barium bismuth oxide BaBi2O6 (P-31m), gap: HSE06, wavelength: 589, thickness: 500
functional: r2SCAN with independent particles and HSE06's gap
spread of the onset of absorption between polarisations: 0.13 eV
absorption coefficient at 589 nm: 0.00 per μm
limiting solar efficiency of a film 500 nm thick: 1.9 %
electronic permittivity by independent particles: 3.87
Abbe number: 16.6